DFT results

La3O14Ta2Y3 (space group C2) / HSE / calculated smallest direct gap: 5.377 eV
Au3InSb2 (space group Cmcm), +2% uniaxial strain along [100] / N12 / reflectance at 589 nm: 77.94 % / optical constant n at 589 nm: 1.757 / optical constant k at λ = 589 nm: 4.925 / optical constant n at 193 nm: 0.899 / optical constant k at λ = 193 nm: 1.828